{"compound": "a-SiOₓ, x = 1.75, with a single Ga interstitial", "system": "midgap Fermi level", "method": "HSE06 on r²SCAN geometries", "remark": "not checked against measurements; the glass is a bond-switching model", "ground-state charge state [e]": 1}
{"compound": "perovskite KTaO3 with 4 Na for K in 8 formula units", "system": "one quasi-random cell, stress-free, space group Pmmm, pseudocubic axes a ≤ b ≤ c, single domain at 0 K and fixed strain", "method": "DFT (LDA)", "remark": "the same calculation in r2SCAN+rVV10 missed its lab check; a very soft mode makes the permittivity uncertain along one axis; functionals give different space groups; the soft mode is very sensitive to the pseudopotentials", "orientationally averaged static dielectric constant": 324, "static dielectric tensor component ε_aa": 560, "static dielectric tensor component ε_bb": 220, "static k value in the c direction": 193}
{"compound": "amorphous gallium zinc oxide with an atomic Ga:Zn ratio of 1:1", "system": "O atom (bonded to 1 Ga and 3 Zn; 3.74 Å from the defect) at interstitial H (charge -1; as H on metal; nearest metals Zn at 1.6 Å, Zn at 1.8 Å, Ga at 3.1 Å, Ga at 3.1 Å and Zn at 3.3 Å)", "method": "DFT-r2SCAN", "remark": "such values missed their lab check; a learned potential made the glass; usually not the lowest form at this charge", "¹⁷O quadrupolar coupling constant C_Q [MHz]": -2.16, "asymmetry η_Q of the quadrupole coupling tensor": 0.25}
{"compound": "inward diffusion of silicon at the Al-terminated (110) face of γ-TiAl", "system": "indices of the four-atom cell, 1.5 Si atoms/nm², from its most stable site on the surface to that up to 2.15 Å deep", "method": "rev-vdW-DF2", "remark": "not checked against measurements; metastable, as a structure with a displaced host atom lies lower; a whole plane shifted sideways, so it may depend on the slab's size; a lower route may have been missed; the saddle leads to a state with a displaced host atom", "overall classical barrier height (ZPE excluded) [eV]": 1.89}
{"compound": "near-interface O vacancy in the nitrided SiO₂/4H-SiC system on the polar (0001) and (000-1) faces", "system": "0.4 Å into the amorphous SiO2 from interface 1, the Si face, (0001), of 4H-SiC against nitrided SiO2, total charge +1, reaction: Si-H-Si → Si-Si + H on a nearby anion", "method": "DFT-r2SCAN", "remark": "one path at one site in one model; only H's modes are counted; not checked against measurements", "zero-point vibrational energy (ZPVE) correction to the forward barrier height, with H [eV]": -0.078, "ZPE correction to the forward barrier (D) [eV]": -0.056, "zero-point vibrational energy correction to the reverse activation barrier, ordinary hydrogen (¹H) [eV]": -0.183, "ΔZPE‡_rev (D) [eV]": -0.129, "zero-point energy correction to the reaction energy, with hydrogen [eV]": 0.104, "ZPE correction to ΔE_rxn with D in place of H [eV]": 0.074}
{"compound": "half a monolayer of O in threefold-hollow sites on Mo(110), 2×1", "system": "band of the up-and-down vibration of H bonded to three Mo (mixed with the in-plane vibration of H bonded to three Mo; one mode per cell) at the reacting site after the step H2O → OH* + H* (H2O dissociates at a bond to H), 1.1 nm² supercell", "method": "r²SCAN+rVV10", "remark": "not checked against measurements; the product may have lower forms", "infrared band strength per cell for out-of-plane polarisation [km/mol]": 2.4}
{"compound": "pristine platinum (111) substrate", "system": "C atom (bonded to 2 H and C, and to Pt of the surface; one of 2 alike) of intact adsorbed C2H4, surface coverage 0.94 nm⁻²", "method": "PBEsol ΔSCF on r²SCAN+rVV10 geometries", "C 1s core-level binding energy relative to E_F (calibrated against one experimental peak) [eV]": 283.40}
{"compound": "an O vacancy near the interface of amorphous SiO2 on β-Ga2O3(010)", "system": "4.3 Å into the amorphous SiO2 from interface 1, at a site bonded to 2 Si", "method": "DFT-HSE06", "remark": "one site in one model; a metastable level; a nearby site is lower; a lower state of another sort isn't counted; not converged with the cell's size; this method missed its lab check; includes rebonding", "ΔQ = (Σ m_i ΔR_i²)^½ between charge states +2 and +1 [amu^½ Å]": 19.0}
{"compound": "Si(111) slab bearing a single chemisorbed OH on every top-layer atom", "system": "band of the Si-O stretch of OH bonded to Si (5 modes per cell) at the reacting site before the step O-H* + SiMe3(NMe2) → O-SiMe3* + HNMe2, 1.2 nm² supercell", "method": "DFT-PBEsol", "remark": "an idealized termination", "average length of the stretching bonds [Å]": 1.680}
{"compound": "cubic yttria", "space_group": "#206", "system": "Zr(Y)–Oᵢ complex, charge -1, on the Y site with 6 O at 2.25 to 2.33 Å, atom: Zr with 7 O at 2.06 to 2.48 Å, part of the defect", "method": "DFT-r2SCAN", "net Bader charge on Zr in the ground state [e]": 2.63}
{"compound": "Ge4Se3S", "space_group": "P-1", "system": "W on Ge's site, an ordered alloy, on the 2i site with 1 S + 2 Se neighbours at a mean 2.53 Å, in the growth that favours it most, with chemical potentials relative to the elements of -1.54 eV for W and 0 eV for Ge", "method": "r²SCAN+rVV10 with HSE06 band edges", "remark": "not checked against measurements", "energy of formation for net charge -2 with the electron chemical potential at the VBM [eV]": 5.52, "formation energy with the Fermi level at midgap [eV]": 3.54}
{"compound": "amorphous indium zinc oxide with an atomic In:Zn ratio of 1:3", "system": "O atom (bonded to 3 In and 1 Zn; 2.36 Å from the defect) at an O vacancy (charge +2; the missing O was bonded to 2 In and 1 Zn; nearest metals In at 2.4 Å, In at 2.4 Å, Zn at 2.7 Å, Zn at 3.0 Å and Zn at 3.4 Å)", "method": "DFT-r2SCAN", "remark": "not checked against measurements; a learned potential made the glass; without the cell's charged background, about 0.2 eV higher per unit of positive charge; with the core hole its sign may differ", "O 1s binding energy shift in the initial-state approximation, relative to the O mean in the pristine film [eV]": -0.10, "initial-state ΔBE(O 1s) vs. the same atom without the defect [eV]": 0.26}
{"compound": "gaseous Cu(nacnac)(PH3)", "system": "name: (N,N'-dimethyl-2,4-pentanediiminato)(phosphine)copper", "method": "binary-encounter-Bethe (BEB) theory on G0W0 levels//ωB97X-D3(BJ)", "remark": "not checked against measurements", "electron-impact TICS at 50 eV [Å²]": 31.2, "electron-impact TICS at 70 eV [Å²]": 33.2, "electron-impact TICS at 100 eV [Å²]": 32.7, "electron-impact TICS at 200 eV [Å²]": 26.9, "electron-impact TICS at 500 eV [Å²]": 16.5, "electron-impact TICS at 1000 eV [Å²]": 10.2}
{"compound": "the gas-phase dissociative ionization e⁻ + Mn(SiH3)(CO)4 → Mn(SiH3)(CO)3⁺ + CO + 2 e⁻", "method": "r²SCAN-D4//ωB97X-D3(BJ)", "remark": "not checked against measurements; a ground state's spin is unsure", "thermodynamic energy threshold E_thr at 0 K [eV]": 10.23}
{"compound": "initially bare α-quartz SiO2(0001), closed by siloxane bridges, then modified (added HF: 0.7 per nm²)", "system": "recoil ejection of SiF from the surface, kick along the outward normal to the group SiF as a whole, which has 3 Si-O bonds to the surface and whose Si lies 1.52 Å below the highest atom, 1.44 nm² cell at 0 K, one trajectory after a recoil of 23.94 eV", "method": "r²SCAN molecular dynamics", "spin magnetic moment within the atom-centered spheres of the SiF at 5.48 fs into the trajectory [μB]": 0.00, "spin magnetic moment within the atom-centered spheres of the SiF at 11.2 fs into the trajectory [μB]": 0.00, "spin magnetic moment within the atom-centered spheres of the SiF at 18.69 fs into the trajectory [μB]": 0.38, "spin magnetic moment within the atom-centered spheres of the SiF at 27.58 fs into the trajectory [μB]": 0.04, "spin magnetic moment within the atom-centered spheres of the SiF at 36.5 fs into the trajectory [μB]": 0.01, "spin magnetic moment within the atom-centered spheres of the SiF at 48.49 fs into the trajectory [μB]": 0.01}
{"compound": "amorphous In-Ga-Zn-O (In:Ga:Zn = 2:1:1)", "system": "O atom (bonded to 2 In and 1 Zn at 1.96 to 2.10 Å), undefected host, quenched structure no. 8", "method": "LAK on r²SCAN geometries", "remark": "such values missed their lab check; a learned potential made the glass", "¹⁷O quadrupolar coupling constant C_Q [MHz]": 5.40}
{"compound": "monolayer InTe isostructural with GaSe, on a monolayer of polar Ga₂Se₃ isostructural with α-In₂Se₃", "system": "√3×√3 on 2×2 cells, rotated by 30°, the polar layer strained to fit, the polar layer's dipole towards GaSe-type InTe, which lies on its fourfold side", "method": "rev-vdW-DF2", "remark": "not checked against measurements; sensitive to the choice of valence shells", "E_b [meV/Å²]": 12.50, "vdW gap d_vdW (atomic plane to atomic plane) [Å]": 3.590}
{"compound": "reaction Rh(acac)(cod)* → Rh(cod)* + acac* on Rh(111) precovered with 5.7 NH per nm²", "system": "1.57 nm² cell, acac: acetylacetonate, cod: 1,5-cyclooctadiene", "method": "harmonic transition-state theory on rev-vdW-DF2", "remark": "this method missed its lab check on clean surfaces' barriers; any barrier to entering the layer is left out; may be too fast, as any rise to the separated fragments isn't counted", "log10 γ (reaction probability per gas-phase collision with the surface, no blocking by the layer, 300 °C)": -4.6}
{"compound": "an O vacancy with added N near the interface of amorphous HfO2 on amorphous SiO2", "system": "0.8 Å into the amorphous SiO2 from interface 1", "method": "DFT-HSE06", "remark": "one site in one model; this method missed its lab check", "Fermi level above the amorphous HfO₂ VBM at which charge states +1 and 0 have equal formation energy [eV]": 0.69, "Fermi level above the amorphous HfO₂ VBM at which charge states 0 and -1 have equal formation energy [eV]": 1.72}
{"compound": "zinc blende AlN with Li on 8.33% of the cation sites and Si on 16.7% of the cation sites", "system": "stress-free, one quasi-random Al36Si8Li4N48 cell", "method": "DFT-r2SCAN", "remark": "not checked against measurements", "E − E_wz [meV per formula unit]": 86.5}
{"compound": "amorphous In-Ga-Zn-O (In:Ga:Zn = 5:1:6)", "system": "Zn atom (bonded to 4 O; 3.82 Å from the defect) at an O vacancy holding one H (charge +1; as H on metal; the missing O was bonded to 2 In and 2 Zn; nearest metals Zn at 2.0 Å, In at 2.1 Å, In at 2.1 Å, Ga at 3.7 Å and Ga at 3.7 Å)", "method": "HSE06 on r²SCAN geometries", "remark": "such values missed their lab check; a learned potential made the glass; includes a lasting rearrangement of the glass", "⁶⁷Zn quadrupolar coupling constant C_Q [MHz]": 19.0}
{"compound": "Au diffusion along the coincidence interface of Cu(111) with Si-terminated 3C-SiC(111)", "system": "matched at 13:9 surface cells, rotated by 13.9°, SiC strained by -1.4% and -1.4%", "method": "RPBE", "remark": "the same calculation in r2SCAN missed its lab check; an idealized interface", "total activation energy for diffusion along [-101] [eV]": 1.57, "total activation energy for diffusion along [1-21] [eV]": 1.57, "change in diffusion activation energy from bulk to boundary (direction of lowest activation energy) [eV]": 0.00, "lowest grain-boundary diffusion activation energy relative to bulk, including the segregation energy [eV]": -0.40}
{"compound": "solid Al(C9H15N2)2(Me) (C9H15N2 has SMILES CC(C)(C)NCc1ccc[n-]1)", "system": "molecular crystal, space group P21/c, 8 formula units per primitive cell", "method": "rev-vdW-DF2", "volumetric mass density [g/cm³]": 1.145, "unit-cell length along the unique axis [Å]": 14.762}
{"compound": "Co substituting for Al at the coincidence interface of RuAl(110) with O-terminated α-quartz SiO2(0001)", "system": "most stable site, one solute atom per 1.26 nm², matched at 10:6 surface cells, rotated by 0°, SiO2 strained by 1.1% and -1%", "method": "DFT-r2SCAN", "remark": "an idealized interface, with no sites tried inside the SiO2; the partner has distorted; the host has moments that may be an artifact; the interface was relaxed in a higher electronic state", "solute-to-nearest-Al distance for the Co solute [Å]": 2.46, "solute-to-nearest-Ru distance for the Co solute [Å]": 2.50, "solute-to-nearest-O distance for the Co solute [Å]": 3.17, "Bader charge on the Co solute atom [e]": -0.09, "atomic magnetic moment of the Co solute, Hirshfeld partitioning [μB]": 1.98, "site volume of the Co solute from Voronoi tessellation [Å^3]": 13.3}
{"compound": "slab of Ge(111) whose top-layer atoms are each capped with one H", "system": "etch step (*Ge)SiH(OH)2 + HCl(g) → *GeH + SiHCl(OH)2(g) (HCl breaking the last Si-Ge back bond), 1.25 nm² supercell", "method": "RPBE//r²SCAN+rVV10", "remark": "not checked against measurements", "adsorption energy of the pre-reaction complex (negative if exothermic) [eV]": -0.04, "reaction energy from separated reactants to separated products [eV]": -0.94, "reaction energy ΔE_r (free reactants to adsorbed products, desorption excluded) [eV]": -0.81, "desorption energy of the gas-phase product [eV]": -0.13}
{"compound": "ordered Mg₀.₅Zn₀.₅Se", "space_group": "#115", "system": "Na(Zn) defect, atomically ordered alloy", "method": "r²SCAN+rVV10", "r_min(Na–Se), charge state q = 0 [Å]": 2.69, "off-center displacement of Na (charge state 0) [Å]": 0.03}
{"compound": "bixbyite indium(III) oxide", "system": "Zr(In)–V(In) complex, charge -1, spin 1/2, on the In site with 6 O at a mean 2.18 Å and the In site with 6 O at a mean 2.19 Å, about C1 symmetry, nucleus: In with 6 O at 2.06 to 2.30 Å, 2.3 Å from the atom with the most spin", "method": "r²SCAN on HSE06 geometries", "remark": "this charge is never the stable one; the isotropic part lacks core polarization", "Fermi contact hyperfine parameter a of ¹¹⁵In [MHz]": -162, "b(¹¹⁵In) (A∥ = a + 2b) [MHz]": -2.43}
{"compound": "monoclinic HfO2", "space_group": "P21/c", "system": "Sc on Hf's site next to W on Hf's site, charge 0, spin 1/2, about C1 symmetry, nucleus: Sc with 7 O at 2.05 to 2.31 Å, part of the defect, 3.26 Å from the atom with the most spin", "method": "PBEsol on HSE06 geometries", "remark": "transition-metal guests' couplings missed their lab check", "isotropic component of the ⁴⁵Sc hyperfine interaction [MHz]": 10.4, "⁴⁵Sc dipolar hyperfine coupling constant T (A_∥ = a_iso + 2T) [MHz]": 1.08}
{"compound": "titanium nitride", "space_group": "#225", "system": "migration of the P interstitial, ground state P on a N site with the N atom pushed out, 1 bar each of PH₃ and H₂, dilute limit, no compound formation", "method": "r²SCAN + harmonic transition-state theory", "remark": "not checked against measurements; the small cell strains the interstitial, raising its energy; the small cell strains the saddle, raising its energy; a lower path may have been missed", "log10 permeability in atoms/(m·s) at 100 °C": -113.9, "log10 permeability in atoms/(m·s) at 400 °C": -52.7, "log10 permeability in atoms/(m·s) at 800 °C": -24.2}
{"compound": "β-silicon nitride", "system": "Y(Si) defect", "method": "DFT-r2SCAN", "remark": "the spin is unsure", "no. of unpaired electrons for defect charge -3": 0.0}
{"compound": "wurtzite AlN", "space_group": "P63mc", "system": "Zn on Al's site, charge 0, spin 1/2, about C3v symmetry, nucleus: Zn with 4 N at 1.97 to 2.23 Å, part of the defect, 2.23 Å from the atom with the most spin", "method": "DFT-HSE06", "⁶⁷Zn quadrupolar coupling constant C_Q [MHz]": 54.9, "asymmetry of the EFG tensor": 0.00, "atomic spin population (Voronoi partitioning) [electrons]": 0.046, "net s-electron spin within the atom's projector augmented-wave sphere [electrons]": -0.011, "N_p↑ − N_p↓ in the atom's PAW sphere [electrons]": 0.015, "d-orbital spin population in the atom's PAW sphere [electrons]": 0.044}
{"compound": "CH₃N(CH)CHCH* fragmentation step giving CH₃NCH* + C₂H₂* on a CoSi₂(110) slab with an Co/Si mixed termination", "method": "harmonic transition-state theory on optB88-vdW//rev-vdW-DF2", "remark": "the same calculation in rev-vdW-DF2 missed its lab check on barriers", "log10(k_1/s⁻¹), forward step, T = 200 °C": 3.7, "log10(k_1/s⁻¹), forward step, T = 300 °C": 5.2, "log10(k_1/s⁻¹), forward step, T = 400 °C": 6.3, "base-10 logarithm of the per-site reverse rate constant in s⁻¹ at 300 °C and unit coverages": 0.2}